Simulation summary

[r2SCAN] Pd₄Cu₅Au (P4/mmm, #123): Pd 4d orbital occupancy per atom = 9.5, centroid of the occupied Pd 4d PDOS (EF = 0) = -2.51 eV, Cu 3d orbital occupancy per atom = 9.8, centroid of the occupied Cu 3d PDOS (EF = 0) = -2.10 eV, Au 5d orbital occupancy per atom = 9.8, centroid of the occupied Au 5d PDOS (EF = 0) = -4.73 eV